Calculations on monoclinic BiAlB2O6 (space group C2) with DFT (LDA) (remark: doubtful: it includes the strain energy of another functional's geometry) yield an energy of mixing from BiB3O6 and BiAl3O6 in the C2 structure of -7.925 meV/atom.